DFT results

Q: What does r2SCAN+D3(BJ)-ATM give for a neutral Ti vacancy in Ti2SiN (space group P63/mmc) (32-atom cell, from the pure elements)?
A: The defect formation enthalpy ΔH_f is 3.28 eV.

Q: What does TASK give for a lutetium-for-tellurium substitution (Lu_Te) (site 3 of 3) in monoclinic arsenic(III) telluride (1 in 18)?
A: The calculated maximum gap around the Fermi energy is 0.710 eV and the calculated E_LUMO − E_HOMO is 0.000 eV.
In experiments on undoped As2Te3 (monoclinic, C2/m), the band gap is 1.0 eV (0 K).

Q: What does HSE06+D3(BJ) give for a sheet of Pt3TiTeSe7 (space group Cm, monoclinic) (1 layer)?
A: The calculated direct gap E_g,dir is 1.507 eV.

Task: estimate the r2SCAN meta-GGA result for ordered In0.125Al0.875P (space group Cm, monoclinic).
Answer: a-axis length 6.764 Å, cell length b 3.905 Å and c 25.64 Å

Task: estimate the PET-MAD-S 1.6 (machine-learned potential) result for a neutral iridium-on-tantalum antisite defect (Ir_Ta) in Ta-W-Ir compound TaWIr6 (space group P4/mmm, tetragonal) (32-atom cell, from the pure elements).
Answer: defect formation enthalpy ΔH_f 3.43 eV

Task: estimate the r2SCAN meta-GGA result for a neutral B vacancy in CaYPd8B2 (space group P-31m) (36-atom cell, from the pure elements).
Answer: defect formation enthalpy ΔH_f 0.95 eV

Task: estimate the OFR2 result for Sr4Mg2In6Al7Cd (space group P-42m, tetragonal) (far pair).
Answer: average DOS within approximately ±0.4 eV of the Fermi level 0.281 states/eV per atom

Q: What does r2SCAN meta-GGA give for a (110) slab of strontium indium germanide (Sr3In4Ge2) (space group C2/m, monoclinic) (12.9 Å film)?
A: The E_surf is 0.69 J/m^2.